DFT-r2SCAN predicts that the (010) surface of Sc4C5 [Pbam] (ending in C over Sc, C and C and, on the other side, ending in Sc over C and Sc) has an average surface energy of 2.00 J m⁻² and a mean direction-averaged surface stress (tensile positive) of 0.6 N/m.